DFT results

SCAN predicts that a thin film exposing the (001) face of ZrO₂ (zirconium oxide) (around 8 angstroms thick, outermost oxygen swapped out for selenium) has an E_vac − E_VBM of 6.16 eV.
PBEsol gives a (1 0 0) slab of Rb₅H₃Cl₂ (#12) (12.5 Å thick film) an E_vac − E_VBM of 3.48 eV.